Computed values

an adlayer of N(CH3)2 on Ni/Si-terminated NiSi(111) (1.16 nm² cell) was studied in r2SCAN+rVV10//rev-vdW-DF2 (remark: not checked against measurements; the surface itself rearranges; a forced packing, past saturation), where its average formation energy ΔE$_{form}$ per adsorbed species at 6.0 adsorbates/nm², with gaseous CH$_4$, NH$_3$ and H$_2$ as references equals 1.71 eV and its average formation energy ΔE$_{form}$ per adsorbed species at 6.9 adsorbates/nm², with gaseous CH$_4$, NH$_3$ and H$_2$ as references equals 2.18 eV. Within harmonic transition-state theory on rev-vdW-DF2, the reaction Mo(PhEt)2* → Mo(cyclo[C(CHCH3)CHCHCHCHCH])(PhEt)* + H* on Mo(110) precovered with 9.1 O per nm² (1.75 nm² cell, PhEt: ethylbenzene) (remark: this method missed its lab check on clean surfaces' barriers; any barrier to entering the layer is left out) is found to have a log10 of the reactive sticking coefficient at 300 °C, neglecting site blocking by the layer of 0.0. Within r2SCAN meta-GGA, sodium replacing molybdenum in MoSi$_2$ in I4/mmm is found to have a Na Bader charge of 0.75 e, a Na magnetic moment of 0.0 μ_B, a relaxation volume ΔV$_{rel}$ of 7.1 Å3, a closest Na-Si contact of 2.67 angstrom and a closest Na-Mo contact of 3.20 angstrom. a single Ru adatom on W(110) with In in a quarter of its top layer was studied in DFT (PBEsol) (remark: the same calculation in r2SCAN+rVV10 missed its lab check on metal adatoms; the added element's arrangement is assumed), where its energy of adsorption from the free atom (negative for stable adsorption) equals -7.068 eV. Within scalar-relativistic Hartree-Fock, the isolated neutral Ne–Ca diatomic system (lowest electronic state found, relative to the separate atoms) (remark: not checked against measurements) is found to have a potential energy of interaction with the atoms 0.125 Å apart of 10104.1 eV, a potential energy of interaction with the atoms 0.15 Å apart of 7406.4 eV, a potential energy of interaction with the atoms 0.2 Å apart of 4301.4 eV, a potential energy of interaction with the atoms 0.25 Å apart of 2695.3 eV, a potential energy of interaction with the atoms 0.3 Å apart of 1806.2 eV and a potential energy of interaction with the atoms 0.35 Å apart of 1281.8 eV. Within HISS, interstitial O in amorphous InGaZnO4 of low density (4.75 g/cm³) (at a site where it rests at charge 0 as a peroxide ion, with O bonded to Ga at 1.90 Å, Ga at 1.95 Å, and O bonded to Zn at 2.07 Å, In at 2.33 Å) (remark: a learned potential made the glass; not checked against measurements, and a related check on crystals missed; a single hole may be bound too weakly; one site in one model) is found to have a (0/-1) acceptor level below the conduction band of 1.33 eV, a (-1/-2) double acceptor level below the conduction band of 1.55 eV, a (0/-1) acceptor level above the valence band of 2.29 eV and a (-1/-2) double acceptor level above the valence band of 2.06 eV. Within rev-vdW-DF2, the reaction TaI$_5$* + SiI$_3$* → TaI$_4$* + SiI$_4$* on the Si-terminated TaSi$_2$(10$\bar{1}$2) surface (remark: this method puts whole depositions too far uphill) is found to have an energy of reaction with all species adsorbed separately of 0.41 eV. the elementary step SiH$_3$N(CH$_3$)$_2$* → N(CH$_3$)$_2$* + SiH$_3$* on Ni-terminated δ-phase Ni$_2$Si(100) (b < a < c setting) was studied in rev-vdW-DF2 (remark: it probably has a faster way to split), where its N-Si bond length in the transition state (breaking bond) equals 2.17 angstrom, its TS imaginary mode frequency with a frozen slab (absolute value) equals 208 cm⁻¹, its net Bader charge of the adsorbate at the transition state equals -0.16 e and its zero-point vibrational energy correction to the forward reaction barrier equals 0.00 eV. Rh on W's site in amorphous Ni55W45 (mean over sites) was studied in PBEsol on r2SCAN geometries (remark: not checked against measurements; a learned potential made the glass; only 1 site gave a value), where its substitutional formation energy referenced to bulk Rh and bulk W equals -0.06 eV. the gas-phase reaction RhO2 → Rh + O2 was studied in ωB97M(2)//PBE0-D3(BJ) (remark: not checked against measurements; spin-orbit coupling is treated only roughly; a ground state's spin is unsure), where its Δ$_r$H(298 K) equals 397.4 kJ mol⁻¹. the splitting of surface-bound Ir(CH$_3$C(CH$_2$)CH$_3$)(CO)$_3$ into Ir(CO)$_3$ and CH$_3$C(CH$_2$)CH$_3$ adsorbates on the aluminum/iridium-terminated (110) face of IrAl was studied in optB88-vdW//rev-vdW-DF2 (remark: the same calculation in rev-vdW-DF2 missed its lab check; no saddle, and the path may rise further), where its forward barrier on the proposed reaction coordinate, measured from the adsorbed reactant equals 0.10 eV. Within LAK + Landauer transport, the Σ61 (650)[001] symmetric tilt grain boundary in fcc Cu (remark: the same calculation in r2SCAN missed its lab check; a lower structure may exist; may depend on the cell's size) is found to have a RA product of 0.0529 fΩ m², a mean electron reflection probability of 5.82 % and a Landauer conductance per unit cross-sectional area of 1.101 ×10¹⁵ S/m².